Q: What does GGA-PBEsol give for hexagonal Ga2FeSi (P63/mmc)?
A: The V/N is 13 Å³/atom.

Task: estimate the vdW-DF3-opt2 result for tetragonal Cu2Nb2Sr (I4/mmm) (at the lattice parameters of SrNb2Ir2).
Answer: DOS near EF (about ±0.2 eV) 1.637 states/eV per atom

Task: estimate the r2SCAN+SOC result for NbB3 (R-3m).
Answer: DOS near EF (about ±0.2 eV) 0.388 states/eV per atom

Task: estimate the r²SCAN result for orthorhombic Cu3TaTi2 (Pmmm).
Answer: V/N 14 Å³/atom

Task: estimate the HSE result for Ti4NbCu3 (P4/mmm) (remark: doubtful).
Answer: E_form 0.0 eV/atom

Task: estimate the HSE result for tetragonal Al2Pt3Mo (P4/mmm) (at the lattice parameters of MoRu3Al2) (remark: without LO-TO splitting).
Answer: highest-frequency Γ mode without LO–TO splitting 385 cm-1

Q: What does r2SCAN+SOC give for orthorhombic Ta6TiHfSi4 (Amm2)?
A: The E_form is -0.7 eV/atom.

Q: What does HSE give for trigonal Ti6N (P-31m) ((0001) plane strained biaxially by +1.5%)?
A: The DOS near EF (about ±0.2 eV) is 0.444 states/eV per atom, the strain energy is 6.768 meV/atom and the average in-plane stress (tensile positive) is 4.651 GPa.